{"formula": "Si: silicon with 2 O and 1 S added, and 1 Si removed, in charge state +2, structure efaa90", "xc": "PBEsol", "energy from the start [eV]": -0.73}